Calculated properties

According to DFT-HSE06, tetragonal BaGaPtSn2 (I4mm, no. 107) has a formation energy of -0.77 eV per atom. At the PET-OMAD-S (machine-learned potential) level, the (010) surface of monoclinic NNbTa (P2_1/m, no. 11) (t_film = 9.3 Å) shows a surface energy of 2.79 J/m².